{"formula": "bare rutile TiO2(110)", "case": "ordered monolayer of the phosphonic acid C18H39O3P (R-PO(OH)2 → RPO3H* + H*, R = octadecyl, H* on a surface anion)", "xc": "optB88-vdW on rev-vdW-DF2 geometries", "remark": "not checked against measurements; sensitive to the slab's thickness; a small difference, which magnifies errors; at one density or more, protons moved, so the layer isn't quite the equation's product", "reaction energy ΔEr per molecule inserted into the monolayer (from 2.61 to 3.49 molecules/nm², negative if downhill) [eV]": -4.2}
{"formula": "gallium zinc oxide (amorphous, 1 Ga per 2 Zn)", "case": "O atom (bonded to 1 Ga and 3 Zn at 1.88 to 2.05 Å), quenched, defect-free, sample ID 4", "xc": "r²SCAN", "remark": "such values missed their lab check; a learned potential made the glass", "¹⁷O C_Q [MHz]": 1.78, "electric-field-gradient (EFG) asymmetry η": 0.09}
{"formula": "amorphous In-Ga-Zn-O (In:Ga:Zn = 2:1:2)", "case": "O atom (neighbours Zn at 1.98 Å (which has 4 O), In at 2.11 Å (6 O), In at 2.14 Å (3 O); 3.4 Å from the defect) at an O vacancy holding one H (charge 0; as H on metal; the missing O was bonded to 2 In and 1 Ga; nearest metals Ga at 1.6 Å, In at 1.7 Å, Ga at 3.3 Å, In at 3.4 Å and Zn at 3.5 Å)", "xc": "LAK on r2SCAN geometries", "remark": "a learned potential made the glass; it may ionize in a larger cell; this form is never the stable one in HSE06", "s-projected atomic spin population (PAW sphere) [electrons]": 0.004, "np↑ − np↓ within the atomic PAW sphere [electrons]": 0.065}
{"formula": "indium gallium oxide (amorphous, 1 In per 1 Ga)", "case": "In atom (neighbours O at 2.07, 2.08, 2.08, 2.17 and 2.17 Å; nearest metal Ga at 3.08 Å), quenched, defect-free, sample ID 6", "xc": "r2SCAN ΔSCF", "remark": "not checked against measurements; a learned potential made the glass", "ΔBE(In 3d) relative to the In mean in the defect-free film [eV]": 0.10}
{"formula": "hydroxylated monoclinic HfO2(-111), with 2.3 terminal OH and 2.3 bridging OH per nm²", "case": "ordered monolayer of the silanetriol C12H28O3Si (O-H* + R-Si(OH)3 → O-Si(OH)2R* + H2O, R = dodecyl), 4.58 molecules per nm², 2 per cell", "xc": "rev-vdW-DF2", "remark": "this kind of calculation missed its lab check; the silanes aren't cross-linked", "monolayer thickness d between the uppermost atoms of the uncoated substrate and of the molecules, neglecting H [Å]": 13.5}
{"formula": "uncovered Rh(111) surface", "case": "reaction WF5* → WF4* + F* (further dissociation; following WF6 → WF5* + F*; the grafted W is bonded to three Rh of the surface), cell cross-section 0.99 nm² parallel to the surface", "xc": "rev-vdW-DF2//r2SCAN+rVV10", "remark": "not checked against measurements; its electronic state is in doubt; r2SCAN+rVV10's magnetism here may be an artefact", "net energy change on reaction, ΔE [eV]": 0.13}
{"formula": "silicon (100) surface in the 2×1 reconstruction with one fluorine atom at each end of every dimer", "case": "etch step (*Si)2(*SiF)SiF → the surface without it + SiF2(g) (SiF2 leaving, with its neighbour's F; doped with P; P in place of a subsurface Si, two bonds from the site), computational cell spanning 1.18 nm² in the surface plane", "xc": "RPBE//r2SCAN+rVV10", "remark": "not checked against measurements; a state is metallic, and so sensitive to the k-mesh; for the first to leave a perfect terrace; for very heavy doping, and the dopant's effect is uncertain by about 0.1 eV", "reaction energy to the adsorbed final state, before desorption [eV]": 3.27}
{"formula": "Cl_O in amorphous In-Zn oxide (In:Zn = 1:2)", "case": "O site with bond lengths of 1.96, 2.03 Å (O–Zn) and 2.06, 2.46 Å (O–In) before defect formation, εF at the CBM, μ = ½E(Cl2) and ½E(O2)", "xc": "HSE", "remark": "a learned potential made the glass; not checked against measurements; one site in one model; includes a lasting rearrangement of the glass", "defect formation energy E^f[X^q] for q = +1 [eV]": 0.88}